Computed values

TiW<sub>2</sub>Se<sub>6</sub> in P-6m2
functional: DFT (LDA)
remark: doubtful: it includes the strain energy of another functional's geometry
heat of formation: -0.7 eV per atom